Calculated properties

Ba2SeTe [P4/mmm]
functional: GLLB-SC
calculated min. direct gap: 3.482 eV

In5N2P3 [Cm], (010) surface, 5.8 Å film
functional: DFT-HSE06
calculated min. direct gap: 1.546 eV

(100)-oriented ordered Ga$_{0.6}$Al$_{0.4}$P surface [C2], 4.3 Å slab
functional: DFT (LDA)
calculated min. direct gap: 0.986 eV

VNICl$_3$ [P$\bar{1}$], two-dimensional crystal, 1 ML
functional: DFT (LDA)
calculated min. direct gap: 1.159 eV

(11$\bar{2}$0)-oriented ordered Mg$_{0.5}$Hg$_{0.5}$S surface [R$\bar{3}$m], 3.9 Å slab
functional: DFT-HSE06
calculated min. direct gap: 3.902 eV

(100)-oriented PbSn$_4$Se$_5$ surface [C2/m], 18.3 Å slab
functional: DFT-HSE06
remark: doubtful: the cells may differ in a second way, such as a distortion that only some of them made, so their differences needn't come from the stated change
calculated min. direct gap: 0.414 eV

LaBrI2 [Cmcm]
functional: HSE06+D3
calculated min. direct gap: 3.444 eV

(100)-oriented Pb$_3$Sn$_2$Se$_2$Te$_3$ surface [C2/m], 12.7 Å slab
functional: DFT-HSE06
calculated min. direct gap: 0.759 eV

(100)-oriented CsAg$_3$Se$_2$ surface [C2/m], 7.6 Å slab
functional: DFT-HSE06
calculated min. direct gap: 1.334 eV

Cs$_2$MgCl$_4$ [I4/mmm]
functional: rev-vdW-DF2
calculated min. direct gap: 4.841 eV

(11$\bar{2}$0)-oriented Ga$_2$AlB$_2$As$_5$ surface [R3m], 3.7 Å slab
functional: HSEsol
calculated min. direct gap: 2.177 eV

(110)-oriented c-boron arsenide surface, 22.0 Å slab
functional: HSE06@PBE
calculated min. direct gap: 2.241 eV
measured: bulk BAs (F-43m): smallest direct gap = 4.12 eV (298 K, ellipsometry)